First-principles data

We ran r2SCAN on BaPtSi3 (space group I4mm) (-4.5% biaxial strain in the (001) plane, other dimensions held) and found that its lowest zone-center optical phonon frequency (negative if imaginary) is 130.4 cm^-1.
We ran PET-OMat-S (machine-learned potential) on CaLaRu4Ge4 (space group P4/mmm) and found that its G_Hill is 53.94 GPa, its Hill Young's modulus EH is 138.5 GPa, its elastic stiffness coefficient c11 is 191.1 GPa, its elastic stiffness coefficient c12 is 69.98 GPa, its elastic stiffness coefficient c13 is 75.31 GPa and its elastic stiffness coefficient c33 is 145.3 GPa.
We ran r²SCAN+rVV10 on HfSn3S3Se5 (space group P3m1) (biaxially strained by +1% in the (0001) plane) and found that its out-of-plane strain ε⊥ for the (0001) orientation is -0.800 %.
We ran PBEsol on MnSr3N3 (space group Cmcm) and found that its magnetic moment per atom is 0.00 μB per atom.
We ran HSE06+D3 on ZrSe2O6 (space group P-3m1) (remark: doubtful: it relaxed to a cell whose proportions differ from the given one's by over 8%) and found that its V/N is 17.1 Å3/atom.
We ran PBEsol on FeF3 (space group Pm-3m) (spins up-up-down-down) and found that its theoretical band gap is 0.00 eV.
When Ba2ZnF6 (space group I4/mmm) is calculated with PBEsol (remark: doubtful), the directionally averaged hole effective mass (harmonic mean) is 4.841 m₀.
We ran PBEsol on AlRuMo (space group P-6m2) and found that its V/N is 14.4 Å3/atom.
We ran HSE06+D3 on Al2Cd2Se3Te2 (space group P-3m1) (biaxially strained by -3% in the (0001) plane) and found that its out-of-plane strain ε⊥ for the (0001) orientation is 1.728 %.
We ran DD-RSH-CAM on AgBGeO4 (space group I-4) and found that its theoretical band gap is 5.63 eV.
We ran r2SCAN on GeSi3 (space group Pmmn) and found that its V/N is 20.7 Å3/atom.
We ran HSE06+D3 on Hf3Br2Cl4 (space group P3m1) (-1.5% biaxial strain in the (0001) plane) and found that its unit-cell parameter a is 3.305 Å, its lattice constant c is 20.82 Å, its mass per unit volume is 7.059 g/cm³, its mean nearest-neighbour distance is 2.599 Å, its distance from bromine to the closest atom in its first coordination shell is 2.679 Å and its largest Br–ligand distance in the first coordination shell is 2.680 Å.